{"formula": "baddeleyite-type HfO2", "case": "Li_i–Y_Hf pair, charge +1, spin 1/2, about C1 symmetry, nucleus: Hf with 7 O at 2.03 to 2.23 Å, 2.23 Å from the atom with the most spin", "xc": "HSE", "remark": "a lower, rearranged state exists; the isotropic part lacks core polarization", "Hf-177 isotropic HFCC [MHz]": -14.0, "¹⁷⁷Hf anisotropic hyperfine parameter b (A∥ = a + 2b) [MHz]": -0.66}